DFT results

At the r2SCAN meta-GGA level, TiSrSi3O9 (space group P-6c2, hexagonal) shows a theoretical band gap of 3.67 eV.

At the r2SCAN meta-GGA level, Pd8GeSb2 (space group C2/m, monoclinic) shows a volume of 16.4 Å³/atom.

According to r2SCAN meta-GGA, Sn2Mn2Sc2C (space group C2/m, monoclinic) has a plasma frequency of 2.75 eV, a rms Fermi velocity of 3.79 ×10⁵ m/s, a resistivity times mean free path of 26.7 ×10⁻¹⁶ Ω m², a lowest plasma frequency of 1.63 eV, a highest plasma frequency of 4.08 eV and a resistivity times mean free path along best axis of 13.5 ×10⁻¹⁶ Ω m².

At the r2SCAN meta-GGA level, SnV3 (space group Pm-3n, cubic) shows a sizes of spin moments (with spin-orbit coupling, V) of 1.51 μB.

According to r2SCAN meta-GGA, MoRu6Ga5 (space group Immm) has a plasma frequency of 3.64 eV, a rms Fermi velocity of 4.98 ×10⁵ m/s, a resistivity times mean free path of 19.5 ×10⁻¹⁶ Ω m², a lowest plasma frequency of 2.73 eV, a highest plasma frequency of 4.33 eV and a resistivity times mean free path along best axis of 13.6 ×10⁻¹⁶ Ω m².

According to r2SCAN+rVV10, Tc2AmO8 (space group P-3m1, trigonal) has a colour CIELAB (L*) of 48, a colour CIELAB (a*) of -10, a colour CIELAB (b*) of 2 and a colour CIELAB (C*) of 10.

According to r2SCAN meta-GGA, GaZr6Sb2 (space group P-62m, hexagonal) has an interband ε2 (3 eV) of 16 and an interband ε2 (5 eV) of 7.2.

At the r2SCAN meta-GGA level, Zn2Rh5U (space group I4/mmm, tetragonal) shows a nearest neighbours (Rh–Zn) of 2.60 Å, a nearest neighbours (Rh–Rh) of 2.77 Å and a nearest neighbours (U–Rh) of 2.77 Å.

According to r2SCAN+U, rubidium ferrate (Rb2FeO4) (space group Pnma, orthorhombic) has an electron density of states mass of 11 m_e, an effective density of conduction states at 300 K of 9.2e+20 per cm³, a distance to the next conduction band of its spin of 0.00 eV, a hole mass of 18 m_e, a hole density of states mass of 18 m_e and an effective density of valence states at 300 K of 2e+21 per cm³.

At the r2SCAN+rVV10 level, C9H20Cl4N4O2Si (space group P21) shows a mean electron effective mass of 4.50 m_e.

According to r2SCAN meta-GGA, MnAl (space group Pmma) has an elastic constant (C11) of 217 GPa, an elastic constant (C12) of 61.4 GPa, an elastic constant (C13) of -3.5 GPa, an elastic constant (C22) of 147 GPa, an elastic constant (C23) of 71.8 GPa and an elastic constant (C33) of 178 GPa.

At the r2SCAN meta-GGA level, AgAu2Sb (space group Pmmm, orthorhombic) shows a states at Fermi level with spin-orbit coupling of 0.37 per eV per atom.